We ran GGA-PBEsol on Ta2Nb3WC4 in Pm and found that its average bond length from Nb to its 3 closest atoms is 2.165 Å and its average bond length from W to its 3 closest atoms is 2.117 Å.

When Al$_3$AsGaSb$_3$ in R3m is calculated with r²SCAN, the formation enthalpy is -0.32 eV atom⁻¹.

When InGa2P3 in Cmc21 is calculated with GGA-PBEsol, the lowest Γ-point phonon frequency excluding acoustic modes (imaginary reported as negative) is 51.22 cm⁻¹, the mean phonon thermal conductivity κ$_{ph}$ at a temperature of 300 K is 42.63 W/m-K and the directionally averaged lattice thermal conductivity at room temperature without isotope scattering is 43.99 W/m-K.

When InMnP in P4/nmm (on the lattice of MgMnP) is calculated with LDA (remark: doubtful: it relaxed to a cell whose proportions differ from the given one's by over 8%), the net magnetic moment μ is 0.00 Bohr magnetons per atom.